DFT results

r²SCAN+rVV10 predicts that RuAgO3 (Pmmm) has a ΔEf of -0.82 eV/atom. SevenNet-0 (machine-learned potential) gives the Ta-Ir-Zn compound TaIrZn (No. 44) (on the lattice of TaIrAu) (remark: doubtful: it relaxed to a cell whose proportions differ from the given one's by over 8%) a lowest ω_opt(Γ) (< 0 if imaginary) of 79.34 cm^-1.